1. Pt2BaGe2 (C2/m, #12): r2SCAN meta-GGA shear modulus of elasticity 26.2 GPa, tensile modulus 69.1 GPa, Poisson's ratio 0.32, density 9.64 g/cm^3, bulk modulus 58.0 GPa, universal anisotropy 3.4
2. RuAcLa3 (C2/m, #12), 99Ru Mössbauer spectrum: r2SCAN meta-GGA Ru Mössbauer isomer shift with respect to ruthenium metal 0.17 mm/s, nuclear quadrupole coupling constant of ruthenium -1.58 mm/s, electric field gradient Vzz at Ru -20.4 ×10²¹ V/m², electric field gradient asymmetry η at the ruthenium nucleus 0.24
3. RhMn4Zr5 (P4/mmm, #123): r2SCAN meta-GGA maximum sphere-projected spin moment 3.70 μB
4. Rh3Hf2Mg2 (R-3m, #166): r2SCAN meta-GGA Hf 5d orbital occupancy per atom 3.0, band center ε_5d − EF of occupied Hf states -2.77 eV, Rh 4d orbital occupancy per atom 8.5, band center ε_4d − EF of occupied Rh states -2.77 eV
5. Ir3W (Pmmn, #59): r2SCAN meta-GGA DOS at the Fermi level 0.53 per eV per atom
6. Ta5Ru (C2/m): r2SCAN meta-GGA worst-axis ρ0λ 13.0 ×10⁻¹⁶ Ω m²
7. Be3Os2Fe (P63/mmc, #194): r2SCAN meta-GGA unscreened Drude plasma energy 3.46 eV, lowest-energy plasmon 23.11 eV, −ε′/ε″ (633 nm) 0.36, percentage of solar radiation absorbed by an opaque slab 34 %, luminous transmittance T_lum for a 10 nm thin film 19 %, width of the hyperbolic frequency range 0.00 eV
8. Sr2VB2O6 (R-3m, #166): r²SCAN+U shifted to the HSE06 gap ordinary index no at 589 nm (E ⊥ c) 1.85, refractive index along the c axis at 589 nm 1.76